[DFT (PBEsol)] YLuO3 (space group C2/m): cell volume per atom = 13 A^3/atom